{"formula": "2H delafossite silver cobalt oxide", "case": "(10-10) face, against: water", "xc": "r2SCAN+rVV10", "ionization potential (semilocal DFT) [eV]": 5.42, "CBM depth below vacuum (semi-local functional) [eV]": 4.33}
{"formula": "magnesium mercury selenide Mg4HgSe5", "sg": "#156", "xc": "a fit to the RPA's screening (on r2SCAN's bands)", "screening parameter μ [Å⁻¹]": 1.13}
{"formula": "ScHf2N3", "sg": "P-3m1", "case": "interstitial C", "xc": "r2SCAN", "remark": "with one N atom pushed out of its site", "binding energy of an extra carbon atom to the host lattice [eV]": -4.17, "ΔV on adding one C atom [Å³]": 12.0}
{"formula": "thallium strontium chloride Tl4SrCl6", "sg": "#167", "xc": "r2SCAN+rVV10", "B0 [GPa]": 21}
{"formula": "silver beryllium tin sulfide Ag2BeSnS4", "sg": "#82", "xc": "HSE06+D3", "cell volume per atom [Å3/atom]": 20.4}
{"formula": "Sb3AsS6", "sg": "#26", "xc": "r2SCAN+rVV10", "ρ [g/cm3]": 4.38, "E_hull (compound itself excluded from the hull) [meV/atom]": 20, "E_coh [eV/atom]": 3.25}
{"formula": "indium aluminum antimonide InAlSb2", "sg": "#122", "xc": "r2SCAN+rVV10", "ρ [g/cm3]": 5.05, "E_hull (compound itself excluded from the hull) [meV/atom]": -2, "E_coh [eV/atom]": 3.22}
{"formula": "Ho2CuGe4O12", "sg": "P-1", "xc": "r2SCAN+rVV10", "formation energy from the elements [eV/atom]": -2.33}
{"formula": "magnesium phosphide MgP2", "sg": "#33", "xc": "G0W0 from r2SCAN", "calculated spin-orbit-corrected G0W0 minimum direct gap [eV]": 2.56, "calculated minimum direct gap minus fundamental gap from G0W0 with spin-orbit coupling [eV]": 0.26}
{"formula": "K2Al2Sb2O7", "sg": "#164", "xc": "HSE06", "calculated lowest direct bandgap [eV]": 4.77, "calculated band gap including spin-orbit coupling [eV]": 4.51}
{"formula": "scandium molybdenum oxide Sc6MoO12", "sg": "#148", "case": "(0001) face", "xc": "r2SCAN", "surface formation energy [J m⁻²]": 0.83}
{"formula": "HgC4N2H4Br2", "sg": "#12", "xc": "r2SCAN+D4", "elongation ratio of the Wulff shape": 1.04, "equilibrium morphology flatness": 1.463, "area fraction of the dominant facet family in the Wulff shape [%]": 34, "Wulff-averaged surface energy [J m⁻²]": 0.17, "E_f of a 5 nm nanoparticle [eV/atom]": -0.085, "particle sphericity from the Wulff construction": 0.89}
{"formula": "thorium tin selenide ThSnSe", "sg": "#129", "case": "(001) face", "xc": "RPBE", "RPBE adsorption energy of OH [eV]": -1.02}
{"formula": "Hg2ZnTe3", "sg": "Cc", "xc": "HSE06", "calculated lowest direct bandgap [eV]": 0.66}
{"formula": "weberite-type Pr3NbO7", "case": "(101) face", "xc": "the study of adsorption in HSE06+D4 (starting from r2SCAN's structures)", "HSE06+D4 adsorption energy of hydrogen [eV]": 0.331}
{"formula": "Sc3GaO6", "sg": "Ia-3", "xc": "PBEsol", "cell volume per atom [Å3/atom]": 11.3}